{"formula": "strontium palladium oxide Sr2Pd3O8", "sg": "C2/m", "xc": "DFT (r2SCAN)", "bulk modulus divided by modulus of rigidity": 2.94, "longitudinal wave speed cL [km/s]": 5.52, "shear wave velocity [km/s]": 2.67, "Debye-averaged speed of sound [km/s]": 3.00, "Debye characteristic temperature [K]": 373, "lower limit of lattice thermal conductivity [W/(m K)]": 1.1}
{"formula": "Ag15AuIn4 intermetallic", "sg": "P4/mmm", "xc": "DFT (r2SCAN)", "density of states at the Fermi level [per eV per atom]": 0.29}
{"formula": "Tb2OS2", "sg": "P2_1/c", "xc": "hybrid DFT (HSE06)", "remark": "4f levels left out", "calculated direct gap Eg^dir [eV]": 3.60}
{"formula": "Mg2TiPd3", "sg": "P4/mmm", "xc": "DFT (r2SCAN)", "B0 [GPa]": 102}
{"formula": "ScRuCuGa intermetallic", "sg": "F-43m", "xc": "DFT (r2SCAN)", "minimum ruthenium–gallium bond distance d_min [Å]": 2.67, "minimum scandium–copper bond distance d_min [Å]": 2.67, "minimum scandium–ruthenium bond distance d_min [Å]": 2.67}
{"formula": "ZrPdAl5 intermetallic", "sg": "P4/mmm", "xc": "DFT (r2SCAN)", "average net Bader charge per Zr atom [e]": 0.92, "average net Bader charge per Pd atom [e]": -3.70, "average net Bader charge per Al atom [e]": 0.56}
{"formula": "C10H10N2O8", "sg": "P-1", "xc": "r2SCAN+rVV10", "energy offset between the first and second valence bands [eV]": 0.01}
{"formula": "Th(SO4)(OH)2", "sg": "Pnma", "xc": "r2SCAN shifted to the HSE06 gap", "n∞": 1.65, "electronic contribution to the dielectric constant": 2.72, "real part of the complex refractive index at 589 nm": 1.66, "optical birefringence (λ → ∞)": 0.019, "birefringence at a wavelength of 589 nm": 0.019, "constringence": 67}